Computed values

Within HSE06, ordered AlAs0.75Sb0.25 (Pmm2) (+1% biaxial strain in the (001) plane, other dimensions held) is found to have a theoretical electronic band gap of 1.50 eV.